Computed values

According to r²SCAN, tetragonal Sn₂Ni₂Hf (P4/nmm) has an average Bader volume per Hf atom of 17.0 Å³, an average Bader volume per Ni atom of 15.6 Å³ and an average Bader volume per Sn atom of 20.9 Å³.
At the r²SCAN level, tetragonal Al₅PdCo₂Ti₂ (P4/mbm) shows an average Bader volume per Ti atom of 11.0 Å³, an average Bader volume per Co atom of 23.8 Å³, an average Bader volume per Pd atom of 23.0 Å³ and an average Bader volume per Al atom of 9.9 Å³.
According to r2SCAN+U+rVV10, CsTl2Mn3Cl9 (R-3m) has an average Bader volume per Cs atom of 34.2 Å³, an average Bader volume per Tl atom of 32.5 Å³, an average Bader volume per Mn atom of 10.8 Å³ and an average Bader volume per Cl atom of 28.6 Å³.
At the r2SCAN+rVV10 level, orthorhombic BiCa₄S₂ (Cmcm) shows an average Bader volume per Ca atom of 15.5 Å³, an average Bader volume per Bi atom of 55.8 Å³ and an average Bader volume per S atom of 34.6 Å³.
At the r²SCAN level, tetragonal BiNbHf₂ (P4/mmm) shows an average Bader volume per Hf atom of 18.0 Å³, an average Bader volume per Nb atom of 21.6 Å³ and an average Bader volume per Bi atom of 28.3 Å³.
At the r²SCAN level, tetragonal Ir₂LaSi₂N (I4/mmm) shows an average Bader volume per La atom of 20.8 Å³, an average Bader volume per Ir atom of 23.0 Å³, an average Bader volume per Si atom of 6.9 Å³ and an average Bader volume per N atom of 15.5 Å³.
According to r²SCAN, cubic SnY₃N (Pm-3m) has an average Bader volume per Y atom of 17.0 Å³, an average Bader volume per Sn atom of 43.4 Å³ and an average Bader volume per N atom of 15.7 Å³.
According to r2SCAN+rVV10, orthorhombic CdCeRbSe₃ (Cmcm) has an average Bader volume per Rb atom of 29.0 Å³, an average Bader volume per Ce atom of 21.2 Å³, an average Bader volume per Cd atom of 20.5 Å³ and an average Bader volume per Se atom of 38.7 Å³.
According to r²SCAN, trigonal ZnSr₃Ge₂O₈ (P-3m1) has an average Bader volume per Sr atom of 16.7 Å³, an average Bader volume per Zn atom of 8.3 Å³, an average Bader volume per Ge atom of 7.5 Å³ and an average Bader volume per O atom of 14.6 Å³.
According to r²SCAN, tetragonal ordered In₀.₅Ga₀.₅S (I4/mcm) has an average Bader volume per In atom of 24.8 Å³, an average Bader volume per Ga atom of 12.4 Å³ and an average Bader volume per S atom of 28.3 Å³.
According to r2SCAN+rVV10, orthorhombic In₄SrS₇ (Pmmn) has an average Bader volume per Sr atom of 22.2 Å³, an average Bader volume per In atom of 17.1 Å³ and an average Bader volume per S atom of 30.4 Å³.
At the r²SCAN level, tetragonal Ga₂CuRh₄V (P4/mmm) shows an average Bader volume per V atom of 9.0 Å³, an average Bader volume per Rh atom of 16.2 Å³, an average Bader volume per Cu atom of 10.6 Å³ and an average Bader volume per Ga atom of 11.0 Å³.
At the r²SCAN level, rhombohedral AuMnSe₂ (R-3m) shows an average Bader volume per Mn atom of 11.2 Å³, an average Bader volume per Au atom of 29.7 Å³ and an average Bader volume per Se atom of 26.1 Å³.
According to r²SCAN, hexagonal InZnRh (P-62m) has an average Bader volume per Rh atom of 19.5 Å³, an average Bader volume per Zn atom of 13.1 Å³ and an average Bader volume per In atom of 17.5 Å³.
At the r²SCAN level, Pd2Cu2Au5 (P-1) shows an average Bader volume per Pd atom of 15.3 Å³, an average Bader volume per Cu atom of 11.7 Å³ and an average Bader volume per Au atom of 17.5 Å³.
According to r2SCAN+rVV10, CsBiSnSe4 (P21/m) has an average Bader volume per Cs atom of 40.0 Å³, an average Bader volume per Bi atom of 24.5 Å³, an average Bader volume per Sn atom of 19.4 Å³ and an average Bader volume per Se atom of 37.4 Å³.
According to r²SCAN, orthorhombic InZn₂Ca₂ (Cmmm) has an average Bader volume per Ca atom of 15.2 Å³, an average Bader volume per Zn atom of 25.0 Å³ and an average Bader volume per In atom of 40.0 Å³.
According to r²SCAN, orthorhombic MnMoNb₂ (Pmma) has an average Bader volume per Nb atom of 15.5 Å³, an average Bader volume per Mo atom of 18.2 Å³ and an average Bader volume per Mn atom of 15.0 Å³.
According to r²SCAN, orthorhombic PdY₃Ge₂ (Pnma) has an average Bader volume per Y atom of 17.5 Å³, an average Bader volume per Pd atom of 24.2 Å³ and an average Bader volume per Ge atom of 31.7 Å³.
According to r²SCAN, hexagonal Yb (P6₃/mmc) has an average Bader volume per Yb atom of 34.9 Å³.
According to r2SCAN+rVV10, Fr2KNbTe4 (I-42m) has an average Bader volume per Fr atom of 44.8 Å³, an average Bader volume per K atom of 25.1 Å³, an average Bader volume per Nb atom of 18.6 Å³ and an average Bader volume per Te atom of 57.2 Å³.
At the r²SCAN level, hexagonal Sr₇H₁₂At₂ (P-6) shows an average Bader volume per Sr atom of 19.3 Å³, an average Bader volume per H atom of 13.2 Å³ and an average Bader volume per At atom of 43.0 Å³.
According to r²SCAN, cubic SnRhRuY (F-43m) has an average Bader volume per Y atom of 13.0 Å³, an average Bader volume per Ru atom of 19.9 Å³, an average Bader volume per Rh atom of 19.8 Å³ and an average Bader volume per Sn atom of 18.3 Å³.
At the r2SCAN+U level, LaCuFeO4(O2) (P1) shows an average Bader volume per La atom of 19.2 Å³, an average Bader volume per Cu atom of 10.7 Å³, an average Bader volume per Fe atom of 8.8 Å³ and an average Bader volume per O atom of 14.3 Å³.